| compound | system | functional | remark | log10 of the uptake rate ratio of W(110) to Si₃N₄ at 150 °C | log10 of the uptake rate ratio of W(110) to Si₃N₄ at 250 °C | log10 of the uptake rate ratio of W(110) to Si₃N₄ at 350 °C |
|---|---|---|---|---|---|---|
| bare W(110) versus amorphous Si₃N₄ with 4.3 NH₂ and 4.3 NH per nm² | initial uptake of tetrakis(dimethylamido)hafnium after the inhibitor 1,3-dimethylimidazol-2-ylidene (100 Pa; a layer with a one-molecule gap in each cell wherever it stays), 10 Pa precursor partial pressure | transition-state theory on r2SCAN+rVV10 (no better than guessing on published processes) | this method missed its lab check on sticking probabilities; first steps on ideal surfaces, not a film's selectivity; one patch of a glass that a learned potential made; the slab has a lower form; this approach missed its lab check on selectivity; uptake on W(110) is rough | -4.6 | -4.1 | -3.5 |